HSE06 ΔSCF on r2SCAN geometries predicts that an In atom (neighbours O at 2.09, 2.09, 2.25 and 2.34 Å; H at 1.74 Å; nearest metal Zn at 3.03 Å; 1.74 Å from the defect) at two interstitial H from a split H2 (charge 0; as one H on metal and a hydroxyl; the metals nearest to either H are In at 1.7 Å, Zn at 2.4 Å, Zn at 2.4 Å, In at 2.8 Å and Zn at 3.4 Å) in a-InGaZnO₄ (low density, 4.75 g/cc) (remark: not checked against measurements; a learned potential made the glass; the structure isn't a minimum in HSE06) has a ΔBE(In 3d) relative to the In mean in the defect-free film of -0.08 eV.

HSE06 ΔSCF on r2SCAN geometries gives an In atom (with a share of the trapped electrons; neighbours O at 2.09, 2.11, 2.16 and 2.19 Å; nearest metal Zn at 2.98 Å; 2.12 Å from the defect) at an O vacancy (charge 0; the missing O was bonded to 3 In and 1 Zn; nearest metals In at 2.1 Å, Zn at 2.1 Å, In at 2.1 Å, In at 2.4 Å and In at 3.8 Å) in amorphous In-Zn-O with In:Zn = 5:1 (remark: not checked against measurements; a learned potential made the glass; it may ionize in a larger cell) a ΔBE(In 3d) relative to the In mean in the defect-free film of -0.43 eV.

r2SCAN ΔSCF gives an In atom (neighbours O at 2.10, 2.12, 2.17 and 2.32 Å; H at 1.77 Å; nearest metal In at 2.98 Å; 1.77 Å from the defect) at an O vacancy with one H 2.8 Å away (charge -1; as H on metal; the missing O was bonded to 3 In; the metals nearest to the vacant site are In at 1.4 Å, Zn at 2.0 Å, Zn at 2.4 Å, In at 2.5 Å and Zn at 3.2 Å) in amorphous In-Zn-O with In:Zn = 2:1 (remark: not checked against measurements; a learned potential made the glass; the structure isn't a minimum in HSE06; it may ionize in a larger cell; metals trap two of the electrons, and in HSE06 such forms are almost never as stable as charge +1; without the cell's charged background, about 0.2 eV higher per unit of positive charge) a ΔBE(In 3d) relative to the In mean in the defect-free film of 0.10 eV.

LAK ΔSCF on r2SCAN geometries predicts that an In atom (neighbours O at 2.14, 2.16, 2.16, 2.21, 2.34 and 2.39 Å; nearest metal Zn at 3.07 Å; 2.65 Å from the defect) at interstitial H (charge +1; as a hydroxyl; nearest metals In at 2.5 Å, In at 2.6 Å, In at 2.6 Å, In at 2.7 Å and Ga at 2.8 Å) in amorphous In-Ga-Zn oxide (In:Ga:Zn = 4:1:1) (remark: not checked against measurements; a learned potential made the glass; without the cell's charged background, about 0.2 eV higher per unit of positive charge) has a ΔBE(In 3d) relative to the In mean in the defect-free film of 0.55 eV.

r2SCAN ΔSCF predicts that an In atom (neighbours O at 2.06, 2.13, 2.14 and 2.32 Å; H at 1.95 Å; nearest metal In at 3.33 Å; 1.95 Å from the defect) at interstitial H (charge -1; as H on metal; nearest metals In at 2.0 Å, In at 2.1 Å, In at 2.1 Å, In at 2.4 Å and In at 4.0 Å) in amorphous In-Ga oxide (In:Ga = 3:1) (remark: not checked against measurements; a learned potential made the glass; usually not the lowest form at this charge; without the cell's charged background, about 0.2 eV higher per unit of positive charge) has a ΔBE(In 3d) relative to the In mean in the defect-free film of 0.18 eV.

LAK ΔSCF on r2SCAN geometries gives an In atom (with a share of the trapped electrons; neighbours O at 2.17, 2.31 and 2.47 Å; nearest metal Ga at 2.87 Å; 1.45 Å from the defect) at an O vacancy with one H 2.0 Å away (charge -1; as H on metal; the missing O was bonded to 1 In and 2 Ga; the metals nearest to the vacant site are In at 1.5 Å, Ga at 2.0 Å, Ga at 2.6 Å, Zn at 3.3 Å and Ga at 3.4 Å) in amorphous In-Ga-Zn oxide (In:Ga:Zn = 2:3:1) (remark: not checked against measurements; a learned potential made the glass; it may ionize in a larger cell; metals trap two of the electrons, and in HSE06 such forms are almost never as stable as charge +1; without the cell's charged background, about 0.2 eV higher per unit of positive charge) a ΔBE(In 3d) relative to the In mean in the defect-free film of -0.70 eV.

r2SCAN ΔSCF gives an In atom (with a share of the trapped electrons; neighbours O at 2.09, 2.18, 2.19 and 2.33 Å; nearest metal Ga at 2.96 Å; 1.95 Å from the defect) at an O vacancy (charge 0; the missing O was bonded to 3 In and 1 Ga; nearest metals Ga at 1.8 Å, In at 2.0 Å, In at 2.0 Å, In at 2.8 Å and In at 3.6 Å) in amorphous In-Ga oxide (In:Ga = 1:2) (remark: not checked against measurements; a learned potential made the glass) a ΔBE(In 3d) relative to the In mean in the defect-free film of -0.44 eV.